formula  symmetry  theory  formation energy per atom [eV per atom]
monoclinic B4Fe3Mo  Cc, no. 9  MACE-MPA-0 (machine-learned potential)  -0.35